First-principles data

Co6H (space group C2/m); r²SCAN; crystal density 8.74 g cm⁻³; D(E_F) 0.631 per eV per atom
LuHfSn₄ (space group I4₁md); r²SCAN; magnetic moment per atom 0.00 μ_B/atom
CsNa2Au3S3 (space group Pmma); GGA-PBEsol; ΔE_f -0.67 eV/atom
Ca3AlAs3 (space group Pnma); HSE; computed E_gap 1.33 eV
TaVCo₂Sb₂ (space group I4̄2d); GGA-PBE; atomic volume 17.3 Å3/atom
SrSiTeO₆ (space group P312); r²SCAN; magnetic moment per atom 0.00 μ_B/atom
Ca₂ScRh₃ (space group R3̄m); GGA-PBE; ΔE_f -0.52 eV/atom
Pd₅Ag₂ZnSn₂ (space group C2/m); r²SCAN; atomic volume 16.2 Å3/atom
C₁₂N₈S₂ (space group C2/m); r²SCAN+D4; ΔE_f 0.44 eV/atom
BaHf(BO3)2 (space group R-3m); r²SCAN; magnetic moment per atom 0.00 μ_B/atom
open-framework silicon (Si24); r²SCAN+rVV10; crystal density 2.16 g cm⁻³; energy above the convex hull of competing phases 119 meV atom⁻¹; cohesive energy 4.70 eV/atom; vs measured: density = 2.163 g/cm³ (Si24); Si (Fd-3m): cohesive energy = 455.6 kJ/mol (heat of sublimation)
Mn₂FeOF₅ (space group P4̄2₁m); r²SCAN; magnetic moment per atom 0.00 μ_B/atom
SrAlSbTe₄ (space group Pnma); r²SCAN; ΔE_f -0.78 eV/atom
MnFeIr₄ (space group Pmmm); r²SCAN; crystal density 17.76 g cm⁻³; cohesive energy 6.20 eV/atom; D(E_F) 0.972 per eV per atom
Zr₄CoNi₅Sn₄ (space group P4̄2m); GGA-PBEsol; crystal density 8.48 g cm⁻³; D(E_F) 0.47 per eV per atom
Sr₂Mg₂Mn₂Ge₃ (space group I4mm); a study of an altermagnet's splitting in HSE06 (with r²SCAN's k-mesh correction) (remark: from a coarse k-mesh); average altermagnetic splitting ⟨ΔE⟩ from HSE06 0.081 eV
RbFe₂Cl₂F₅ (space group I4/mmm); r²SCAN; magnetic moment per atom 0.00 μ_B/atom
LiMgMn₂O₄ (space group C2/c); PBE+U; maximum local magnetic moment 4.20 μB; magnetisation μ_0M 0.00 T; energy change from FM to the most stable non-FM ordering -35 meV per magnetic atom
Tl2Ca2O5 (space group Cmcm); r²SCAN; magnetic moment per atom 0.00 μ_B/atom
Ag₃Au₂In₅Se₁₀ (space group P1); r²SCAN+rVV10; shear modulus 11 GPa; Young's modulus of elasticity 30 GPa
KMn2F6 (space group Cm); r²SCAN+U; magnetic moment per atom 1.00 μ_B/atom
CoSbTe (space group Pmn2₁); r²SCAN; crystal density 8.16 g cm⁻³; energy above the convex hull of competing phases -21 meV atom⁻¹; cohesive energy 3.36 eV/atom; D(E_F) 0.23 per eV per atom; vs measured: CoSbTe (marcasite type, Pnnm): density = 8.11 g/cm³ (298 K, X-ray density)
Cs2KBP2 (space group R-3m); G0W0@r²SCAN; computed smallest vertical QP gap minus fundamental QP gap (G₀W₀ without e–h interaction) 0.20 eV
Mn2RhO6 (space group C2/m); LDA; atomic volume 9.7 Å3/atom
ScTiAs₂ (space group R3̄m); r²SCAN; ΔE_f -1.27 eV/atom
Ag₃Cl₂ (space group F4̄3m); HSE; computed E_gap 2.81 eV
Li₂GaAlTe₄ (space group I4̄); HSE; computed minimum direct band gap 2.95 eV
LiOsWO₆ (space group R3); HSE; maximum local magnetic moment 1.27 μB; magnetisation μ_0M 0.00 T; energy change from FM to the most stable non-FM ordering -120 meV per magnetic atom
Ni₅Zn₂Ge (space group Pmm2); r²SCAN; atomic volume 11.3 Å3/atom
ZrFe₂Si₂ (space group I4/mmm); r²SCAN; maximum local magnetic moment 2.56 μB; magnetisation μ_0M 0.00 T; magnitude of the spin polarisation of the Fermi-level density of states 0.0 %; energy change from FM to the most stable non-FM ordering -14 meV per magnetic atom
Pb2HgO2I2 (space group C2/m); r²SCAN; valence-band-edge weight projected onto oxygen p orbitals 16 %
Ca₂RuO₃Cl (space group Pc); r²SCAN+rVV10; computed minimum direct band gap 0.40 eV